First-principles data

K6U5O15(AsO4)2 in P2_1/c was studied in hybrid DFT (HSE06), where its calculated Eg (direct) equals 3.85 eV and its calculated energy gap including spin-orbit interaction equals 3.43 eV.
Within r2SCAN+SOC, Y3Mg2Sb3O14 in R-3m is found to have a r2SCAN-calculated gap including spin-orbit effects of 3.88 eV.
Within r2SCAN+SOC, PaOSeI in R3m is found to have a valence-band spin splitting Δv of 0.00 meV, a valence-band spin-splitting coefficient α of 0.06 eV Å and a spin-orbit-induced spin splitting in the conduction band of 200 meV.
K4NaCuO2S in P4/mmm was studied in hybrid DFT (HSE06), where its calculated Eg equals 2.67 eV.
Cs3AcBi2O6 in P-3m1 was studied in r2SCAN+rVV10, where its energy spacing of the two uppermost valence bands equals 0.16 eV.
MnFe6Ga in P-6m2 was studied in DFT (r2SCAN), where its logarithmic volume derivative of the magnetic moment equals 0.84 and its bulk modulus B equals 137 GPa.
Within hybrid DFT (HSE06), C20H14Co in P-1 is found to have a maximum absolute site-projected moment within Co spheres of 0.87 μB.
Hf3NbC4 in R-3m was studied in DFT (r2SCAN), where its color coordinate L* equals 70, its CIELAB a* equals 0.00, its CIELAB b* equals 1 and its C* value in CIELAB color space equals 1.
K3Mg2Cl6F in I4/mmm was studied in r2SCAN+rVV10 shifted to the HSE06 gap, where its zero-frequency electronic refractive index equals 1.61, its ε_inf equals 2.59, its real refractive index (589 nm) equals 1.63, its optical birefringence (λ → ∞) equals 0.018, its refractive-index anisotropy at 589 nm equals 0.020 and its Abbe's number equals 54.
Within DFT (r2SCAN), LiBaErS3 in Cmcm is found to have a ΔEf of -2.26 eV atom⁻¹.
Within DFT (r2SCAN), Sc8MnGa2 in Immm is found to have a Bader volume averaged over Sc sites of 15.7 Å^3, a Bader volume averaged over Mn sites of 37.9 Å^3 and a Bader volume averaged over Ga sites of 37.0 Å^3.
HoTiSi in P4/nmm was studied in DFT (r2SCAN), where its density of states at the Fermi level equals 0.41 per eV per atom.
Within hybrid DFT (HSE06), CsAs3O8 in C2/c is found to have a calculated Eg of 4.60 eV.
Sc4AsS3 in Cmmm was studied in DFT (r2SCAN), where its 3d-projected local density of states at the Fermi level per eV per scandium atom equals 0.80, its 4s-projected local density of states at the Fermi level per eV per arsenic atom equals 0.003, its 4p-projected local density of states at the Fermi level per eV per arsenic atom equals 0.090 and its 3p-projected local density of states at the Fermi level per eV per sulfur atom equals 0.058.
SrRhPuO6 in P-31c was studied in DFT (r2SCAN), where its electron effective mass in the ab plane equals 4.4 m0.
Within DFT (r2SCAN), Y2Pt3InGa4 in P-4m2 is found to have a density of states at the Fermi level of 0.45 per eV per atom.